Simulation summary

A Zn atom (bonded to 4 O; 2.59 Å from the defect) at interstitial H (charge -1; as a hydroxyl; nearest metals Zn at 2.4 Å, Zn at 2.4 Å, Zn at 2.6 Å, Zn at 2.8 Å and In at 2.9 Å) in amorphous In-Zn oxide (In:Zn = 1:5) was studied in r2SCAN meta-GGA (remark: such values missed their lab check; a learned potential made the glass; it may ionize in a larger cell; metals trap two of the electrons, and in HSE06 such forms are almost never as stable as charge +1), where its ⁶⁷Zn C_Q equals 24.6 MHz and its quadrupolar asymmetry parameter η$_{Q}$ equals 0.53.
A Zn atom (bonded to 4 O; 3.55 Å from the defect) at an O vacancy holding two H (charge +2; as one H on metal and a hydroxyl; the missing O was bonded to 1 Ga and 3 Zn; nearest metals Zn at 1.7 Å, Zn at 2.0 Å, Zn at 2.9 Å, Ga at 3.0 Å and Zn at 3.1 Å) in amorphous Ga-Zn oxide (Ga:Zn = 1:2) was studied in r2SCAN meta-GGA (remark: such values missed their lab check; a learned potential made the glass; includes a lasting rearrangement of the glass), where its ⁶⁷Zn C_Q equals -42.3 MHz and its quadrupolar asymmetry parameter η$_{Q}$ equals 0.78.
Within r2SCAN meta-GGA, a Zn atom (bonded to 4 O; 3.85 Å from the defect) at an O vacancy (charge 0; the missing O was bonded to 1 Ga and 3 Zn; nearest metals Zn at 1.5 Å, Ga at 1.6 Å, Zn at 2.0 Å, Zn at 2.7 Å and Zn at 3.5 Å) in a-InGaZnO (In:Ga:Zn = 1:3:6) (remark: such values missed their lab check; a learned potential made the glass) is found to have a ⁶⁷Zn C_Q of 21.7 MHz and a quadrupolar asymmetry parameter η$_{Q}$ of 0.79.
Within r2SCAN meta-GGA, a Zn atom (with a share of the trapped electrons; neighbours O at 2.03, 2.04 and 2.08 Å; nearest metal Ga at 2.48 Å; 2.61 Å from the defect) at interstitial H (charge -1; as a hydroxyl; nearest metals Zn at 2.4 Å, Zn at 2.5 Å, Zn at 2.5 Å, Zn at 2.6 Å and Ga at 2.8 Å) in amorphous ternary oxide containing gallium and zinc in a mole ratio of 1 to 5 (remark: such values missed their lab check; a learned potential made the glass; metals trap two of the electrons, and in HSE06 such forms are almost never as stable as charge +1; includes a lasting rearrangement of the glass) is found to have a ⁶⁷Zn C_Q of -16.1 MHz and a quadrupolar asymmetry parameter η$_{Q}$ of 0.65.
Within HSE06 on r2SCAN geometries, a Zn atom (bonded to 5 O; 2.81 Å from the defect) at interstitial H (charge +1; as a hydroxyl; nearest metals In at 2.7 Å, In at 2.8 Å, Zn at 2.8 Å, Zn at 2.8 Å and Ga at 3.1 Å) in a-InGaZnO (In:Ga:Zn = 2:1:3) (remark: such values missed their lab check; a learned potential made the glass; includes a lasting rearrangement of the glass) is found to have a ⁶⁷Zn C_Q of -24.9 MHz.
Within LAK on r2SCAN geometries, a Zn atom (neighbours O at 1.83, 1.83 and 2.00 Å; nearest metal Zn at 2.98 Å; 2.14 Å from the defect) at an O vacancy (charge +2; the missing O was bonded to 1 In and 3 Zn; nearest metals Zn at 2.1 Å, Zn at 2.3 Å, In at 2.6 Å, Zn at 2.9 Å and Zn at 2.9 Å) in amorphous ternary oxide containing indium and zinc in a mole ratio of 1 to 2 (remark: such values missed their lab check; a learned potential made the glass) is found to have a ⁶⁷Zn C_Q of 51.5 MHz and a quadrupolar asymmetry parameter η$_{Q}$ of 0.72.
A Zn atom (bonded to 4 O at 1.96 to 2.07 Å) in amorphous ternary oxide containing gallium and zinc in a mole ratio of 1 to 1 (quenched sample no. 4, free of defects) was studied in HSE06 on r2SCAN geometries (remark: such values missed their lab check; a learned potential made the glass), where its ⁶⁷Zn C_Q equals 21.3 MHz.
A Zn atom (bonded to 4 O; to 3 O without the defect; 2.56 Å from the defect) at interstitial H (charge +1; as a hydroxyl; nearest metals Zn at 2.6 Å, In at 2.6 Å, Ga at 2.6 Å, In at 2.7 Å and Zn at 2.8 Å) in InGaZnO$_{4}$ in the amorphous phase was studied in HSE06 on r2SCAN geometries (remark: such values missed their lab check; a learned potential made the glass; includes a lasting rearrangement of the glass), where its ⁶⁷Zn C_Q equals 19.1 MHz.